First-principles data

| Crystal | Symmetry | Functional | Formation energy [eV/atom] |
|---|---|---|---|
| RbTa(PO₄)₂ | P-3, No. 147 | r2SCAN meta-GGA | -2.67 |